| compound | space group | system | functional | length of the most stretched W–C bond at 12.5% tensile strain [Å] |
|---|---|---|---|---|
| WC | P-6m2 | WC-type structure, under a constant hydrostatic pressure of 4 GPa, in tension along [0001], other stresses relaxed, stress and strain counted from the hydrostatic state | r2SCAN | 2.288 |